clean Mo(110) surface, surface Mo atom (bonded to 10 Mo, and to N of the adsorbate; 0.1 Å above the adsorbate-free surface's top heavy atom; one of 5 alike) beside the adsorbed product of the step Ti(NMe2)3* → Ti(NMe2)2* + NMe2* (earlier: Ti(NMe2)4 dissociates at its bond to NMe2), coverage 0.89 × 10¹⁴ cm⁻² by RPBE ΔSCF on r2SCAN+rVV10 geometries (remark: its lab check passed, but had no case like this; the product may have lower forms) -> binding energy of the Mo 3d5/2 photoemission line (zero at the Fermi level, calibrated using one measured line) 227.76 eV, Mo 3d5/2 BE shift from the substrate signal -0.13 eV
clean anatase TiO$_2$(101), Mo atom (bonded to 6 F, and to O of the surface) of intact adsorbed MoF6, coverage 0.86 × 10¹⁴ cm⁻² by r2SCAN ΔSCF on r2SCAN+rVV10 geometries (remark: its lab check passed, but had no case like this; its calibration, in a metal, may not carry over; at best metastable, as a reacted form is lower; less sure, as electrons probably drifted into a level that the hole pulls down; functionals disagree widely; less sure for a transition metal in a compound) -> Mo 3d5/2 binding energy (referenced to the vacuum level of the adsorbate-free surface, calibrated to one measured line) 240.42 eV
amorphous SiO2 with 4.1 OH per nm², Mo atom (in Cl3Mo; bonded to 3 Cl, and to 2 O of the surface) of the adsorbed product of the step O-H* + O-MoCl4* → (O)2MoCl3* + HCl (earlier: MoCl5 binds at O-H and loses Cl as HCl), coverage 0.69 per nm² by HSE06 ΔSCF on r2SCAN+rVV10 geometries (remark: its lab check passed, but had no case like this; one small patch, and a learned potential made the glass; the surface is metastable, as it has a lower form; its calibration, in a metal, may not carry over; the product may have lower forms; less sure, as electrons probably drifted into a level that the hole pulls down; about the mean of a spin-split line; functionals disagree widely; less sure for a transition metal in a compound) -> Mo 3d5/2 binding energy (referenced to the vacuum level of the adsorbate-free surface, calibrated to one measured line) 239.50 eV